compound, space group, case, functional, lattice contribution to the thermal conductivity parallel to a [W/(m·K)], lattice contribution to the b-axis thermal conductivity [W/(m·K)], c-axis lattice thermal conductivity [W/(m·K)]
Mg2MnSc2S6, C2/m, at 300 K, DFT (r2SCAN), 3.5, 2.3, 2.9